Task: estimate the r²SCAN result for Sr2ZnTeO6 (space group I4/m).
Answer: magnetization M 0.00 μB per atom

Q: What does r2SCAN+rVV10 give for BaYAgTe3 (space group Cmcm)?
A: The calculated VBM–CBM gap is 1.02 eV.